DFT results

pristine Mo(110), surface Mo atom (bonded to 10 Mo, and to O of the adsorbate; 0.1 Å above the adsorbate-free surface's top heavy atom; one of 2 alike) beside the adsorbed product of the step OMe* → H2C=O* + H* (earlier: OMe is adsorbed alone), coverage 0.89 × 10¹⁴ cm⁻² / RPBE ΔSCF on r²SCAN+rVV10 geometries (remark: the product may have lower forms) / E$_{B}$(Mo 3d5/2) (E$_{F}$ = 0, calibrated to one experimental line): 227.82 eV / Mo 3d5/2 BE shift from the substrate signal: -0.07 eV